Calculations on the (110) surface of Fe3MnPtNi (space group P4mm) (3.6 Å film) with MACE-MPA-0 (machine-learned potential) yield a specific surface energy of 2.09 J/m².
Calculations on a Ga4 Pt1(110) slab (space group No. 68) (10.1 Å thick film) with r2SCAN (remark: doubtful: it includes the strain energy of another functional's geometry) yield a specific surface energy of 0.79 J/m².
With PBE+U, we obtain for an ordered Zn<sub>0.5</sub>Hg<sub>0.5</sub>Te(11-20) slab (space group No. 160) (9.0 Å thick film) (remark: doubtful: it includes the strain energy of another functional's geometry) a specific surface energy of 0.14 J/m².
Calculations on a Ba1 Cl1 P1(010) slab (space group No. 9) (4.7 Å thick film) with LAK (remark: doubtful: it includes the strain energy of another functional's geometry) yield a specific surface energy of 0.24 J/m².
Calculations on an Al1 O3 Sc1(11-20) slab (space group No. 148) (10.2 Å thick film) with rigid-ion Morse (force field) yield a specific surface energy of 2.07 J/m².
With r2SCAN, we obtain for a Co3 Ir1 Ru1(110) slab (space group No. 107) (7.4 Å thick film) (remark: doubtful: it includes the strain energy of another functional's geometry) a specific surface energy of 2.68 J/m².
Calculations on an ordered Mg<sub>0.75</sub>Zn<sub>0.25</sub>O(010) slab (space group No. 12) (6.0 Å thick film) with rigid-ion Morse (force field) yield a specific surface energy of 1.98 J/m².
With PBE, we obtain for the (010) surface of Cu2SnS3 (space group Cc) (5.8 Å film) a specific surface energy of 0.38 J/m².
With SevenNet-0 (machine-learned potential), we obtain for an Au1 Cd3(111) slab (space group No. 221) (9.8 Å thick film) a specific surface energy of 0.40 J/m².
Calculations on a Cd3 S1 Se1 Te1(010) slab (space group No. 44) (8.9 Å thick film) with revTPSS (remark: doubtful: it includes the strain energy of another functional's geometry) yield a specific surface energy of 0.25 J/m².
Calculations on a thortveitite-type In<sub>2</sub>Ge<sub>2</sub>O<sub>7</sub>(110) slab (space group No. 12) (15.7 Å thick film) with PBEsol yield a specific surface energy of 0.94 J/m².
With r2SCAN, we obtain for an orthorhombic CaTiO<sub>3</sub>(001) slab (8.0 Å thick film) (remark: doubtful: it includes the strain energy of another functional's geometry) a specific surface energy of 1.21 J/m².
With rSCAN, we obtain for a C1 Ge5(11-20) slab (space group No. 156) (7.5 Å thick film) (remark: doubtful: it includes the strain energy of another functional's geometry) a specific surface energy of 0.76 J/m².
Calculations on a Ge2 Ir1 Ni1 Pd2(010) slab (space group No. 11) (5.7 Å thick film) with r2SCAN yield a specific surface energy of 1.65 J/m².
With revPBE, we obtain for a Li2 O3 Ti1(010) slab (space group No. 15) (8.6 Å thick film) (remark: doubtful: it includes the strain energy of another functional's geometry) a specific surface energy of 1.78 J/m².
When Fe (Im-3m) is measured, the mean surface energy is 2.1 J/m² (generally measured just below the melting point). Calculations on a Fe(001) slab (space group No. 225) (13.6 Å thick film) with PET-OMat-S (machine-learned potential) yield a specific surface energy of 2.59 J/m².
In the lab, C1 Si1 (phase not stated) shows a mean surface energy of 2.8 J/m² (ceramic). With PET-OMat-S (machine-learned potential), we obtain for a C1 Si1(100) slab (space group No. 12) (10.0 Å thick film) a specific surface energy of 1.34 J/m².
With r2SCAN, we obtain for a Ge1 Si1 W1(010) slab (space group No. 65) (4.0 Å thick film) (remark: doubtful: it includes the strain energy of another functional's geometry) a specific surface energy of 1.97 J/m².
Measurements on Ni (Fm-3m) find a mean surface energy of 2.28 J/m² (solid-vapor surface). With WC, we obtain for a hexagonal close-packed Ni(0001) slab (12.1 Å thick film) (remark: doubtful: it includes the strain energy of another functional's geometry) a specific surface energy of 2.19 J/m².
With vdW-DF-C09, we obtain for the (11-20) surface of CdPbSSe (space group R3m) (4.1 Å film) (remark: doubtful: it includes the strain energy of another functional's geometry) a specific surface energy of 0.46 J/m².
Experiment gives ZrO2 (monoclinic, P21/c) a mean surface energy of 3.4 J/m² (surface enthalpy, anhydrous surface, averaged over facets, calorimetry on nanoparticles). Calculations on the (100) surface of ZrO2 (space group Pca21) (5.3 Å film) with PBEsol (remark: doubtful: the cells may differ in a second way, such as a distortion that only some of them made, so their differences needn't come from the stated change) yield a specific surface energy of 1.29 J/m².
With PBEsol, we obtain for a B20 CoSi(001) slab (6.6 Å thick film) a specific surface energy of 2.23 J/m².
With r²SCAN+rVV10, we obtain for the (110) surface plane of galena (PbS) (space group No. 225) (14.6 Å thick film) a specific surface energy of 0.61 J/m².
Calculations on an Al1 As3 Ga2(11-20) slab (space group No. 156) (6.1 Å thick film) with PET-MAD-S 1.6 (machine-learned potential) yield a specific surface energy of 0.79 J/m².
With r2SCAN, we obtain for an ordered AgAl<sub>0.5</sub>Ga<sub>0.5</sub>AsI(100) slab (space group No. 5) (6.1 Å thick film) (remark: doubtful: it includes the strain energy of another functional's geometry) a specific surface energy of 0.32 J/m².
With PBE, we obtain for the (110) surface of FePtGa2 (space group P4/mmm) (10.5 Å film) (remark: doubtful: it includes the strain energy of another functional's geometry) a specific surface energy of 1.04 J/m².
Calculations on a Nb1 Ru2 Ti1(110) slab (space group No. 225) (4.4 Å thick film) with LDA (remark: doubtful: it includes the strain energy of another functional's geometry) yield a specific surface energy of 2.58 J/m².
Calculations on an ordered Mg<sub>0.25</sub>Zn<sub>0.75</sub>O(010) slab (space group No. 8) (4.9 Å thick film) with LDA (remark: doubtful: it includes the strain energy of another functional's geometry) yield a specific surface energy of 1.36 J/m².
Calculations on a Hf2 Ni1 Pt1 Sn2(11-20) slab (space group No. 160) (8.7 Å thick film) with PW91 (remark: doubtful: it includes the strain energy of another functional's geometry) yield a specific surface energy of 1.89 J/m².
With PBE, we obtain for a Nb2 O5(010) slab (space group No. 59) (12.9 Å thick film) a specific surface energy of 0.59 J/m².
With MS2, we obtain for a Hf1 O2(100) slab (space group No. 137) (8.8 Å thick film) (remark: doubtful: it includes the strain energy of another functional's geometry) a specific surface energy of 1.64 J/m².
Calculations on an As2 Ni1 Sn1(11-20) slab (space group No. 160) (8.0 Å thick film) with PET-OMat-S (machine-learned potential) yield a specific surface energy of 0.25 J/m².